DFT results

The (0001) facet of CaIr3Si7 [#167] (terminated by Ca over 3 Si) was studied in r2SCAN, where its WF equals 3.45 eV.